Computed values

- Ba2Pd6PtGe (C2/m): r2SCAN average Bader volume of Ba 25.7 Å3, average Bader volume of Pd 20.8 Å3, average Bader volume of Pt 25.1 Å3, average Bader volume of Ge 16.5 Å3
- orthorhombic Y₅Sn₄ (Pnma): r2SCAN average Bader volume of Y 18.1 Å3, average Bader volume of Sn 41.3 Å3